First-principles data

compound; symmetry; method; calculated band gap [eV]
monoclinic Ag2GaTe3; Cc; DFT-HSE06; 0.00
monoclinic InSbSe; Cm; DFT-HSE06; 1.51
hexagonal CsCmTe2; P63/mmc; DFT-HSE06; 2.01
orthorhombic KYMo2O8; Pbcn; DFT-HSE06; 5.03